First-principles data

| crystal | space group | system | functional | remark | substitution energy [eV] |
|---|---|---|---|---|---|
| ordered Sn0.4Ge0.2Si0.4 | P-1 | Pb_Sn center (next to 1 Ge, 2 Si and 1 Sn), substitution level 1/12 | GGA-PBEsol | - | 0.59 |
| PtTeSe4 | C2/m | As_Se center (2-fold site), substitution level 1/24 | r2SCAN+D3(BJ) | doubtful: it includes the strain energy of another functional's geometry | 0.10 |
| Y2MnPt3Si4 | P-4m2 | Mo_Mn center, substitution level 1/4 | LDA | doubtful: it includes the strain energy of another functional's geometry | 0.87 |
| ZrPdSi | Pnma | Sn_Pd center, substitution level 1/8 | MS1 | doubtful: it includes the strain energy of another functional's geometry | 2.74 |
| Hf2Cu2Ga | P4/mbm | Ge_Ga center, substitution level 1/6 | r²SCAN | - | -0.10 |
| Ga4NAs2Sb | I-42m | Ge_N center, substitution level 1/4 | r2SCAN+D3(BJ)-ATM | - | 1.29 |
| GeAs2Te4 | R-3m | Sb substituting for Ge, 1 in 4 | LDA | doubtful: it includes the strain energy of another functional's geometry | 0.42 |
| rutile-type ruthenium dioxide | - | Rh_Ru center, substitution level 1/8 | HSE06 | doubtful: it includes the strain energy of another functional's geometry | 0.32 |
| Hf2SnGeO8 | Pm | Ta substituting for Sn, 1 in 4 | HSE06 | - | -2.79 |
| TiRuIrSn | I-4m2 | Al_Sn center, substitution level 1/8 | vdW-DF2 | doubtful: it includes the strain energy of another functional's geometry | -2.04 |
| Ni8In2P | P4/mmm | As_P center, substitution level 1/4 | HSE06 | - | 1.01 |
| Mg2LaAg | F-43m | Y_La center, substitution level 1/8 | HSE06 | - | 0.22 |
| MoCu | P4/mmm | W substituting for Mo, 1 in 16 | HSE06 | - | 0.33 |
| NaCdVO4 | Cmcm | P substituting for O (2-fold site), 1 in 16 | HSE06 | - | 5.15 |
| Ti6Ir7Al16 | Fm-3m | Na_Ti center, substitution level 1/6 | GGA-PBEsol | - | 2.13 |
| LiLuC2O6 | R-3 | Ba_Lu center, substitution level 1/4 | r²SCAN | - | 3.98 |
| Zr5Ge3 | P6_3/mcm | Ti_Zr center (15-fold site), substitution level 1/20 | PET-OMAD-S (machine-learned potential) | - | 0.57 |
| antimony sulfoiodide | C2/m | As_S center, substitution level 1/12 | r2SCAN+D3(BJ) | - | 1.71 |
| Ca2Ga2O5 | Ima2 | P substituting for O (6-fold site), 1 in 20 | MACE-MPA-0+D3(BJ) (machine-learned potential) | - | 6.48 |
| BaAg2BiP | P4/nmm | Au_Ag center (4-fold site), substitution level 1/16 | r2SCAN+SOC | - | 0.03 |
| beta1-Cu3Al | - | Cd_Al center, substitution level 1/8 | r2SCAN+SOC | doubtful: it includes the strain energy of another functional's geometry | 1.10 |
| BaCuSi2P3 | P2_1/m | La_Ba center, substitution level 1/6 | GGA-PBEsol | - | 0.54 |
| TiSn3SSe7 | Pm | Sb_Se center (site 3 of 7), substitution level 1/14 | HSE06+D3(BJ) | doubtful: it includes the strain energy of another functional's geometry | 1.61 |
| CuRh2O4 | I41/amd | S substituting for O, 1 in 16 | SevenNet-l3i5 (machine-learned potential) | - | 1.24 |
| NbMo7 | P4/mmm | W substituting for Mo (site 1 of 4), 1 in 28 | r²SCAN | - | -0.02 |
| HfSn3S3Se5 | P3m1 | Sb_S center (site 3 of 3), substitution level 1/9 | HSE06+D3(BJ) | doubtful: it includes the strain energy of another functional's geometry | 2.42 |
| Cs2ScCl5 | P4/mmm | Zr_Sc center, substitution level 1/4 | vdW-DF2 | doubtful: it includes the strain energy of another functional's geometry | 2.00 |
| Zr2V3Cr | R-3m | Ta_Zr center, substitution level 1/8 | r2SCAN+SOC | - | -0.37 |
| La5Co2Te | Fmmm | Ni_Co center, substitution level 1/8 | GGA-PBEsol | doubtful: the cells may differ in a second way, such as a distortion that only some of them made, so their differences needn't come from the stated change | -0.48 |
| Mg4In3 | P6_3/m | Cu_Mg center (next to 9 In and 3 Mg), substitution level 1/16 | GGA-PBEsol | doubtful | 0.67 |
| OsSi2 | Cmce | Rh substituting for Os (site 2 of 2), 1 in 8 | HSE06 | doubtful: it includes the strain energy of another functional's geometry | 0.70 |
| Ca2LaAgF8 | I4/mmm | Sr_Ca center, substitution level 1/4 | HSE06 | doubtful: it includes the strain energy of another functional's geometry | -0.06 |